| compound | symmetry | system | method | remark | Curie-Weiss temperature by the fit to orders in HSE06 [K] |
|---|---|---|---|---|---|
| LaCu2O4 | C2/c | transition: Curie | HSE06 fit to orders | from a doubtful fit | 10 |
| Ge2ReO6 | P-31m | transition: Néel | HSE06 fit to orders | - | -124 |
| FeMoO3 | C2/m | transition: either | HSE06 fit to orders | - | -1563 |
| Li3MnAl3O7 | R3m | transition: Néel | HSE06 fit to orders | - | -2551 |
| BaCu2O3 | I41/amd | transition: Néel | HSE06 fit to orders | - | -71 |
| Mn3O2(OH)2 | I213 | transition: either | HSE06 fit to orders | - | -559 |
| ZnMn3O4 | P-43m | transition: Néel | HSE06 fit to orders | - | -879 |
| Li3MgNi3RuO8 | P2 | transition: Néel | HSE06 fit to orders | - | -123 |